Simulation summary

[DFT-PBEsol] a 3-atom Ta cluster on θ-TaN(0001), with a full layer of NH in the places of the next N, lowest form found, including any reaction with the surface (remark: it reacts with the surface, and a lower structure may well be missing; an idealized termination): sum of the Hirshfeld spin moments of the cluster atoms = 0.0 Bohr magnetons, cluster–support adhesion energy, E_adh (gas-phase cluster fixed in the adsorbed geometry as reference, positive for binding) = 20.12 eV